Th2CoN3 in Immm
functional: r2SCAN
DOS within ~0.2 eV of EF: 0.359 states/eV per atom

PdNiGe2 in No. 31, (100)-oriented surface, 7.1 Å thick layer
functional: MS2
remark: doubtful: it includes the strain energy of another functional's geometry
γ_surf: 1.53 J m⁻²

Pd4Sb4Te3Se in R3
functional: PBE
remark: doubtful: it includes the strain energy of another functional's geometry
excess enthalpy over a mechanical mixture of P213 PdSbSe and P213 PdSbTe: 8.628 meV atom⁻¹

NbWTi2O8 in No. 8
functional: PBEsol
remark: doubtful: the cell isn't fully relaxed
DOS within ~0.4 eV of EF: 0.238 states/eV per atom
VRH shear modulus G: 68.95 GPa
Young's modulus (Voigt–Reuss–Hill average): 183.6 GPa
excess enthalpy over a mechanical mixture of Cm WTiO4 and Cm NbTiO4: -11.76 meV atom⁻¹
ν_VRH: 0.332
isotropic aggregate VP: 6.964 km s⁻¹

ordered In0.5Ga0.5AlO3 in No. 146, Sn_In, on 1 of 4 sublattice sites
functional: LDA
remark: doubtful: it includes the strain energy of another functional's geometry
ΔE_sub: 1.77 eV

HfZrC2 in R-3m, (10-10) surface, 4.7 Å film
functional: PBEsol
avg. NN distance rNN: 2.149 Å
height difference between the highest and lowest nuclei in the film: 3.507 Å
shortest interatomic contact: 2.127 Å

ZnCd2F2Br4 in No. 139
functional: PET-MAD-S 1.6 (machine-learned potential)
remark: doubtful: the cell and its end members may not have kept one structure
excess enthalpy over a mechanical mixture of I4/mmm Cd3F2Br4 and I4/mmm Zn3F2Br4: 17.45 meV atom⁻¹

ordered Sc0.25Ga0.25Al0.5N in No. 6
functional: r2SCAN
computed band-gap energy: 3.72 eV

ordered Mg0.25Cd0.25Zn0.5O in No. 156, (11-20)-oriented surface, 5.0 Å thick layer
functional: PBEsol
computed minimum direct band gap: 1.624 eV

Si3CGe2 in Imm2, (100) surface, 5.4 Å film
functional: PBEsol
avg. NN distance rNN: 2.058 Å
height difference between the highest and lowest nuclei in the film: 4.558 Å
shortest interatomic contact: 1.803 Å

CdI2-type magnesium diiodide, two-dimensional crystal, 1-layer-thick film
functional: PBE+D3(BJ)
formation energy from the elements: -1.33 eV atom⁻¹

corundum divanadium trioxide
functional: PBEsol
remark: doubtful
DOS within ~0.2 eV of EF: 0.308 states/eV per atom
spin polarization around the Fermi energy: 18.14 %

ordered AlSb0.5As0.5 in No. 99, two-dimensional crystal, N = 3 layers
functional: LDA
DOS within ~0.2 eV of EF: 0.088 states/eV per atom

ZnSiN2 in P3m1, Ga substituting for Zn, 1 in 9
functional: PBEsol
remark: doubtful
total magnetization of the cell: 0.003 μ_B
highest spin magnetic moment among all atomic sites: 0.000 μ_B

TaNbN in P4/nmm, (100) surface, 7.8 Å film
functional: PBEsol
E_vac − EF: 3.73 eV

Sn4As3 in No. 166, (10-11)-oriented surface, 10.7 Å thick layer
functional: r2SCAN
DOS within ~0.2 eV of EF: 0.323 states/eV per atom

ordered Ba0.5Ca0.5F2 in No. 166, (11-20)-oriented surface, 8.4 Å thick layer
functional: CHGNet 0.3.0 (machine-learned potential)
γ_surf: 0.34 J m⁻²

GaAlAs2 in Pmn21, (100) surface, 6.0 Å film
functional: r2SCAN
avg. NN distance rNN: 2.439 Å
height difference between the highest and lowest nuclei in the film: 4.483 Å
shortest interatomic contact: 2.424 Å

MnN2O6 in No. 205, Cr_Mn, on 1 of 4 sublattice sites
functional: PBEsol
remark: doubtful
ΔE_sub: 0.10 eV

ordered Hg0.5Zn0.5S0.5Se0.5 in No. 156, (11-20)-oriented surface, 8.1 Å thick layer
functional: MACE-MPA-0 (machine-learned potential)
γ_surf: 0.14 J m⁻²

HfSnO4 in No. 18
functional: r2SCAN
electron effective mass: 0.40 m_0

ordered BiSbSe0.5S1.5Te, two-dimensional crystal
functional: HSE06@PBE
computed widest band gap in the vicinity of the Fermi level: 1.490 eV
computed energy gap between occupied and unoccupied states: 1.490 eV

Sr2TlAsI2 in No. 187, neutral As_Tl, +0.75% biaxial strain in the (0001) plane of the ordered structure, 24-atom supercell
functional: PBE
mean outward NN displacement Δr around the defect: 0.131 Å
largest host-atom relaxation distance: 0.134 Å

InGa3Al3P7 in Cm
functional: PBE+D3
remark: doubtful: it includes the strain energy of another functional's geometry
formation energy from the elements: -0.51 eV atom⁻¹